Within optB88-vdW, InGaAlBAs4 (space group I-4, tetragonal) (remark: doubtful: it includes the strain energy of another functional's geometry) is found to have an E_form of -0.19 eV atom⁻¹.

SrRhSi (space group P4/nmm, tetragonal) was studied in optPBE-vdW, where its E_form equals -0.75 eV atom⁻¹.

Ruddlesden-Popper K3Zn2F7 was studied in r2SCAN+D3(BJ)-ATM, where its E_form equals -2.88 eV atom⁻¹.

Within DFT-PBEsol, L12 Ag3Mg (space group Pm-3m) is found to have an E_form of -0.17 eV atom⁻¹.

LaCuO3 (space group Ama2, orthorhombic) was studied in hybrid DFT (HSE06), where its E_form equals -2.04 eV atom⁻¹.

Within WC, MgHg2ZnTe4 (space group R3m, rhombohedral) is found to have an E_form of -0.34 eV atom⁻¹.

HfIrGe2 (space group P4/nmm, tetragonal) was studied in PET-OMat-S (machine-learned potential), where its E_form equals -0.52 eV atom⁻¹.

Within MS1, VFeO3 (space group R3) (remark: doubtful: it includes the strain energy of another functional's geometry) is found to have an E_form of -1.99 eV atom⁻¹.

Within DFT (r2SCAN), BeMn3O6 (space group R3, rhombohedral) is found to have an E_form of -2.20 eV atom⁻¹.

Within DFT (r2SCAN), Ca8SnGeP2 (space group I4/mmm, tetragonal) is found to have an E_form of -0.89 eV atom⁻¹.

MgCd3S2Se2 (space group R3m, rhombohedral) was studied in DFT (r2SCAN), where its E_form equals -0.90 eV atom⁻¹.

Y2SiS (space group I41/amd) was studied in SCAN+rVV10 (remark: doubtful: it includes the strain energy of another functional's geometry), where its E_form equals -1.66 eV atom⁻¹.

Within r2SCAN+SOC, LuScS2F2 (space group Imma) is found to have an E_form of -3.12 eV atom⁻¹.

Within DFT (LDA), HfRh2Cu (space group P4/mmm) is found to have an E_form of -0.66 eV atom⁻¹.

Within RPA@r2SCAN, Mo3WN2 (space group Pmm2, orthorhombic) is found to have an E_form of -0.27 eV atom⁻¹.

SrAgI2Br (space group C2, monoclinic) was studied in hybrid DFT (HSE06), where its E_form equals -1.42 eV atom⁻¹.